| Compound | Symmetry | Case | Theory | Remark | Result |
|---|---|---|---|---|---|
| gallium nitride (GaN) | - | Mg–Cd defect pair (MgGa–CdGa), charge -1, spin 1/2, about Cs symmetry, nucleus: N with 3 Ga at 1.91 to 1.92 Å and 1 Mg at 2.05 Å, 3.11 Å from the atom with the most spin | r2SCAN on HSE06 geometries | in a test radical the isotropic part was over 25% off the all-electron value | isotropic ¹⁴N hyperfine coupling a 5.98 MHz; axial ¹⁴N hyperfine coupling b (A∥ = a + 2b) 3.37 MHz |
| wurtzite AlN | P63mc | Sc on Al's site next to interstitial N, charge +2, spin 1/2, about Cs symmetry, nucleus: N with 4 Al at 1.84 to 1.91 Å, 3.02 Å from the atom with the most spin, mean of 2 alike | HSE06 hybrid DFT | - | isotropic ¹⁴N hyperfine coupling a 2.20 MHz; axial ¹⁴N hyperfine coupling b (A∥ = a + 2b) 0.97 MHz; net spin on the atom (in its Voronoi cell) 0.016 electrons; net s spin on the atom (in its PAW sphere) 0.001 electrons; net p spin on the atom (in its PAW sphere) 0.011 electrons |
| hexagonal BN | - | Si–Be defect pair (SiB–BeB), at the measured lattice, charge +1, spin 1/2, about C1 symmetry, nucleus: N with 2 B at 1.45 to 1.46 Å and 1 Be at 1.58 Å, with the most spin | r2SCAN on HSE06 geometries | in a test radical the isotropic part was over 25% off the all-electron value | isotropic ¹⁴N hyperfine coupling a 25.4 MHz; axial ¹⁴N hyperfine coupling b (A∥ = a + 2b) 21.3 MHz |